When a-ZrO₂ with a crystalline AlTa overlayer, with 7 interfacial O atoms per nm² is calculated with DFT-r2SCAN (remark: a learned potential made the glass), the Φ_m of the separated electrode is 4.547 eV and the W_sep (unrelaxed) is 2.647 J/m². We ran DFT-r2SCAN on crystalline Ta3MoN4 on amorphous HfSiO4 with 7 O/nm² between them (remark: a learned potential made the glass) and found that its Φ_m of the separated electrode is 5.980 eV. We ran DFT-r2SCAN on a-Al₂O₃ with an InPt overlayer (remark: a learned potential made the glass) and found that its Φ_m of the separated electrode is 4.144 eV and its W_sep (unrelaxed) is 0.902 J/m². When a-ZrO₂ with a Sn₃Rh overlayer is calculated with DFT-r2SCAN (remark: a learned potential made the glass), the Φ_m of the separated electrode is 4.310 eV and the W_sep (unrelaxed) is 0.359 J/m². We ran DFT-r2SCAN on a-ZrO₂ with a Ti₃Co overlayer (remark: a learned potential made the glass) and found that its Φ_m of the separated electrode is 3.632 eV and its W_sep (unrelaxed) is 4.132 J/m². When a-HfO₂ with a crystalline TaWN₂ overlayer, with 4.5 interfacial O atoms per nm² is calculated with DFT-r2SCAN (remark: a learned potential made the glass), the Φ_m of the separated electrode is 6.036 eV. When crystalline VAlC2 on amorphous HfO2 is calculated with DFT-r2SCAN (remark: a learned potential made the glass), the Φ_m of the separated electrode is 4.463 eV and the W_sep (unrelaxed) is 2.738 J/m². When a-Al₂O₃ with a crystalline Cr overlayer, with 7 interfacial O atoms per nm² is calculated with DFT-r2SCAN (remark: a learned potential made the glass), the Φ_m of the separated electrode is 5.395 eV and the W_sep (unrelaxed) is 1.090 J/m². When a-HfO₂ with a crystalline MoZr overlayer is calculated with DFT-r2SCAN (remark: a learned potential made the glass), the Φ_m of the separated electrode is 3.902 eV and the W_sep (unrelaxed) is 3.642 J/m². We ran DFT-r2SCAN on largely disordered Al3Ni on amorphous Al2O3 with 7 O/nm² between them (remark: a learned potential made the glass) and found that its Φ_m of the separated electrode is 4.518 eV. When a-HfSiO₄ with a crystalline W₃YN₄ overlayer, with 7 interfacial O atoms per nm² is calculated with DFT-r2SCAN (remark: a learned potential made the glass), the Φ_m of the separated electrode is 3.891 eV. When largely disordered MgTc on amorphous Al2O3 with 2 O/nm² between them is calculated with DFT-r2SCAN (remark: a learned potential made the glass), the Φ_m of the separated electrode is 3.909 eV and the W_sep (unrelaxed) is 3.714 J/m².